We ran RPBE on an ideal fcc Cu crystal (uniaxial tensile strain perpendicular to (320) at 0 K, no Poisson contraction or shear, minimal cell precluding slip, positive in tension) and found that its normal stress (at 0% strain) is 0.0 GPa, its normal stress (at 3% strain) is 4.7 GPa, its normal stress (at 6% strain) is 8.3 GPa, its normal stress (at 9% strain) is 11.1 GPa, its normal stress (at 12% strain) is 12.9 GPa and its normal stress (at 15% strain) is 14.1 GPa.